DFT results

MoSi2N4 [P63/mmc, no. 194], spin-restricted / r2SCAN meta-GGA / V/N: 10.4 A^3/atom
NiMn2O4 [Imma] / r²SCAN+U / maximum local magnetic moment: 3.90 μB / magnetisation μ_0M: 0.94 T / energy advantage of parallel spin alignment over the best alternative arrangement: -51 meV per magnetic atom [measured: NiMn2O4 (phase not stated): saturation moment per atom = 0.25 μB (4.2 K, cation distribution parameter y = 0.93)]
Th3SiN [Pnma, no. 62] / r2SCAN meta-GGA / formation energy: -0.94 eV atom⁻¹
TaAg3S4 [P-43m, no. 215] / r2SCAN meta-GGA / V/N: 28.1 A^3/atom
potassium borofluoride [P4/n, no. 85] / r2SCAN meta-GGA / magnetic moment: 0.00 μB/atom
RbK3ZnO3 [P1] / DFT (PBEsol) / magnetic moment: 0.00 μB/atom
TlAsTeO6 [P312, no. 149] / r2SCAN meta-GGA / K_0: 69 GPa
NpGdO4 [P4/mmm, no. 123] / r2SCAN meta-GGA / formation energy: -3.56 eV atom⁻¹